DFT results

BaMg2Sb2 (0001)/HfSe2 (0001) stack; r2SCAN+rVV10; work of separation 0.387 J/m²; shortest distance across 2.84 Å; interface dipole -0.631 eV
I-42d ZnSnAs2(110) on F-43m CdS(110); r2SCAN+rVV10; work of separation 1.30 J/m²; shortest distance across 2.35 Å; interface dipole -0.135 eV
TmTl (110)/ThNiSn (110) stack; r2SCAN+rVV10 (remark: this method failed a lab check: work of separation); work of separation 2.10 J/m²
Ti5Si3 (10-10)/Cu (110) stack, lattice match 3; r2SCAN+rVV10; work of separation 3.89 J/m²; shortest distance across 2.29 Å; contact potential -0.504 eV
RbHoO2 (10-14)/RuAs2 (001) stack; r2SCAN+rVV10; work of separation 0.798 J/m²; shortest distance across 1.89 Å; interface dipole -2.85 eV
Fm-3m Co2MnGe(100) on Fm-3m Cu(100); r2SCAN+rVV10; work of separation 3.60 J/m²; shortest distance across 2.43 Å; contact potential -0.320 eV
SiSe2 (110)/AlP (110) stack; r2SCAN+rVV10; work of separation 0.276 J/m²; shortest distance across 2.83 Å; interface dipole -1.04 eV
Pt (111)/SrV2O6 (100) stack; r2SCAN+rVV10 (remark: this method failed a lab check: work of separation); work of separation 0.366 J/m²